{"compound": "Ag3Pt(311)", "space_group": "Pm-3m", "system": "4.8 Å thick layer", "method": "optB88-vdW", "remark": "doubtful", "WF [eV]": 4.63}
{"compound": "α-zirconium monosilicide(110)", "space_group": "Pnma", "system": "6.6 Å thick layer", "method": "HSE03", "WF [eV]": 3.92}
{"compound": "SbSe2", "system": "2D sheet", "method": "TASK", "WF [eV]": 5.34}
{"compound": "Zn3Au2Rh(110)", "space_group": "P4/mmm", "system": "8.6 Å thick layer", "method": "GAM", "WF [eV]": 4.54}
{"compound": "AlInSrGe2(11-20)", "space_group": "P3m1", "system": "6.5 Å thick layer", "method": "PBEsol+D3", "WF [eV]": 3.94}
{"compound": "NiCo(001)", "space_group": "C2/m", "system": "11.3 Å thick layer", "method": "DFT-PBEsol", "WF [eV]": 5.03}
{"compound": "Rh2Ca2Sb(010)", "space_group": "C2/c", "system": "11.3 Å thick layer", "method": "HISS", "WF [eV]": 3.46}
{"compound": "BaRhPt2Ga4", "space_group": "R-3m", "system": "(10-10) surface, 6.1 Å film", "method": "DFT-r2SCAN", "WF [eV]": 3.78}
{"compound": "SnSbTe3", "space_group": "P21/m", "system": "2D sheet, 2-layer stack", "method": "DFT-HSE06", "WF [eV]": 4.99}
{"compound": "Sn2InPd2Au(11-20)", "space_group": "P-3m1", "system": "9.1 Å thick layer", "method": "DFT-PBEsol", "WF [eV]": 4.62}
{"compound": "SnGaPt4(101)", "space_group": "P4/mmm", "system": "13.7 Å thick layer", "method": "HSE03", "WF [eV]": 4.54}
{"compound": "NpIr2Si2", "space_group": "P4/nmm", "system": "(100) surface, 8.2 Å film", "method": "DFT-r2SCAN", "remark": "not the ground state", "WF [eV]": 4.33}
{"compound": "Ni4Mo(100)", "space_group": "I4/m", "system": "11.3 Å thick layer", "method": "DFT-PBEsol", "WF [eV]": 4.86}
{"compound": "GaZnPdRh(110)", "space_group": "F-43m", "system": "12.7 Å thick layer", "method": "vdW-DF3-opt1", "WF [eV]": 5.03}
{"compound": "In2Ag3Au3(11-20)", "space_group": "P3m1", "system": "5.9 Å thick layer", "method": "DFT-r2SCAN", "WF [eV]": 4.36}
{"compound": "HfZr3Au2", "space_group": "P4mm", "system": "(110) surface, 6.9 Å film", "method": "DFT-r2SCAN", "WF [eV]": 3.80}
{"compound": "Sn3Pd2RhY3(10-10)", "space_group": "P-62m", "system": "19.5 Å thick layer", "method": "mBEEF", "WF [eV]": 3.27}
{"compound": "YMg5(10-10)", "space_group": "R32", "system": "6.4 Å thick layer", "method": "DFT-r2SCAN", "WF [eV]": 3.66}
{"compound": "Mn3Ge", "space_group": "P63/mmc", "system": "(10-11) surface, 15.0 Å film", "method": "DFT-PBEsol", "remark": "doubtful", "WF [eV]": 3.88}
{"compound": "InAg2", "system": "(001)-cut slab, film thickness ca. 12 Å, {0001} surface in the underlying hexagonal setting, Au substitution at the outermost In positions", "method": "DFT-PBEsol", "WF [eV]": 4.82}
{"compound": "Al3NiPtRh(110)", "space_group": "P4mm", "system": "6.2 Å thick layer", "method": "DFT-r2SCAN", "WF [eV]": 4.89}
{"compound": "Mg3ZnIn2", "space_group": "P4/mmm", "system": "(110) surface, 4.4 Å film", "method": "DFT-r2SCAN", "WF [eV]": 3.79}
{"compound": "In3AuBa(100)", "space_group": "I4mm", "system": "4.7 Å thick layer", "method": "r2SCAN+D3(BJ)", "WF [eV]": 3.60}
{"compound": "Cr4Mo3V2(10-10)", "space_group": "P-3m1", "system": "10.9 Å thick layer", "method": "DFT-PBEsol", "WF [eV]": 4.11}